Formula; Symmetry; Case; Theory; Remark; Result; lab value
AlCo₂Ta (110); P4/mmm; t_film = 9.8 Å; GGA-PBEsol; -; density of states within about 0.2 eV of the Fermi energy 0.922 states/eV per atom; -
Al₂AsSb (010); Cm; t_film = 7.9 Å; GGA-PBEsol; -; density of states within about 0.2 eV of the Fermi energy 0.370 states/eV per atom; -
AlSc₂As₃; Immm; -; GGA-PBEsol; -; density of states within about 0.2 eV of the Fermi energy 0.184 states/eV per atom; -
TiAl2; Cmmm; (010) surface, 18.1 Å film; RPBE; -; density of states within about 0.2 eV of the Fermi energy 0.454 states/eV per atom; -
trigonal Ti₂C (112̄0); R3̄m; t_film = 7.7 Å; PW91; -; density of states within about 0.2 eV of the Fermi energy 1.060 states/eV per atom; -
SnVS₄; P2/m; 2D sheet, 1L nanosheet; LDA; -; "density of states within about 0.2 eV of the Fermi energy 0.467 states/eV per atom; electron spin polarization in an energy window around EF 41.41 %; max. atomic spin moment ms 0.656 μ_B"; -
PbSiGe₂; P3m1; -; GGA-PBE; -; density of states within about 0.2 eV of the Fermi energy 0.151 states/eV per atom; -
CuIr; R3̄m; -; GGA-PBEsol; -; "density of states within about 0.2 eV of the Fermi energy 1.157 states/eV per atom; Fermi velocity averaged over the Fermi surface 3.725 10⁵ m/s"; -
Cr₂AsSb; Pmn2₁; -; LDA; -; "density of states within about 0.2 eV of the Fermi energy 0.523 states/eV per atom; electron spin polarization in an energy window around EF -20.51 %; max. atomic spin moment ms 2.759 μ_B"; -
Mn₂Sb; P4/nmm; -; GGA-PBEsol; not the ground state; "density of states within about 0.2 eV of the Fermi energy 0.908 states/eV per atom; electron spin polarization in an energy window around EF -11.02 %; max. atomic spin moment ms 2.906 μ_B"; ordered moment = 3.9 μB (for Mn, site II, neutron diffraction)
MoGeSi (110); I4mm; t_film = 11.6 Å; GGA-PBE; -; density of states within about 0.2 eV of the Fermi energy 0.578 states/eV per atom; -
NbTiO₄ (010); Pnc2; t_film = 7.0 Å; r²SCAN; -; "density of states within about 0.2 eV of the Fermi energy 0.240 states/eV per atom; electron spin polarization in an energy window around EF 30.64 %; max. atomic spin moment ms 1.047 μ_B"; -
Al; -; (111) film, about 12 Å thick, with Cu for the outermost Al; PBE+D3; doubtful: the k-mesh, or the interpolation on it, may be too coarse; density of states within about 0.2 eV of the Fermi energy 0.307 states/eV per atom; -
MoWTa (100); Fmm2; t_film = 6.3 Å; GGA-PBE; -; density of states within about 0.2 eV of the Fermi energy 1.380 states/eV per atom; -
Cu; -; (111) thin film, approx. thickness 8 Å, Au instead of the outermost Cu; LDA; -; density of states within about 0.2 eV of the Fermi energy 0.284 states/eV per atom; -
Pt₂Se₃Te; P3m1; -; LDA; -; density of states within about 0.2 eV of the Fermi energy 0.314 states/eV per atom; -
Ni₂YSi₂ (100); I4/mmm; t_film = 5.9 Å; r²SCAN; -; density of states within about 0.2 eV of the Fermi energy 0.558 states/eV per atom; -
Ga₂NP; R3m; -; r2SCAN+rVV10; -; density of states within about 0.2 eV of the Fermi energy 0.061 states/eV per atom; -
Pd₂GeSi (100); Pmn2₁; t_film = 5.2 Å; LDA; -; density of states within about 0.2 eV of the Fermi energy 0.373 states/eV per atom; -
SnSi4CGe4; Imm2; (100) surface, 5.7 Å film; GGA-PBE; -; density of states within about 0.2 eV of the Fermi energy 0.333 states/eV per atom; -
SnNiLaH₂ (112̄0); P6₃/mmc; t_film = 4.4 Å; GGA-PBE; -; density of states within about 0.2 eV of the Fermi energy 0.745 states/eV per atom; -
RuSc₃C₄ (100); Immm; t_film = 8.2 Å; r²SCAN; -; density of states within about 0.2 eV of the Fermi energy 0.531 states/eV per atom; -
ZnAsS (010); Pnma; t_film = 5.5 Å; LDA; -; density of states within about 0.2 eV of the Fermi energy 0.355 states/eV per atom; -
Cu3Au-type Pt₃Cd; -; -; GGA-PBEsol; -; "density of states within about 0.2 eV of the Fermi energy 0.904 states/eV per atom; Fermi velocity averaged over the Fermi surface 4.376 10⁵ m/s"; -
ZrHfN₂; P6̄m2; -; r²SCAN; -; density of states within about 0.2 eV of the Fermi energy 0.256 states/eV per atom; -
Sn₂Pb₂Au (100); Aea2; t_film = 10.4 Å; GGA-PBEsol; -; density of states within about 0.2 eV of the Fermi energy 0.471 states/eV per atom; -
NiB; -; (001) thin film, approx. thickness 9 Å, C instead of the outermost B; GGA-PBEsol; -; density of states within about 0.2 eV of the Fermi energy 0.515 states/eV per atom; -
Pb₃Sr₂; P4/mbm; -; optB88-vdW; -; density of states within about 0.2 eV of the Fermi energy 0.575 states/eV per atom; -
InGaP2; R-3m; (11-20) surface, 7.5 Å film; GGA-PBEsol; -; density of states within about 0.2 eV of the Fermi energy 0.333 states/eV per atom; -
TaMo4; R-3m; (0001) surface, 13.7 Å film; SCAN; -; density of states within about 0.2 eV of the Fermi energy 0.642 states/eV per atom; -
Au₂Nb₃; I4/mmm; -; GGA-PBEsol; -; density of states within about 0.2 eV of the Fermi energy 0.687 states/eV per atom; -
ZrSe₃; P2₁/m; -; LDA; -; density of states within about 0.2 eV of the Fermi energy 0.110 states/eV per atom; -